{"formula": "a-InGaZnO4 cooled at a rate of 270 × 10¹² K/s", "case": "13 O atoms (those within 4 Å of the defect) at an O vacancy holding one H (charge +1; as H on metal; the missing O was bonded to 2 In and 1 Ga; nearest metals Ga at 1.9 Å, In at 2.3 Å, In at 2.6 Å, Zn at 2.8 Å and In at 3.1 Å)", "xc": "DFT-r2SCAN", "remark": "not checked against measurements; a learned potential made the glass; without the cell's charged background, about 0.2 eV higher per unit of positive charge", "average initial-state O 1s BE shift vs. the same atoms in the defect-free cell [eV]": 0.25}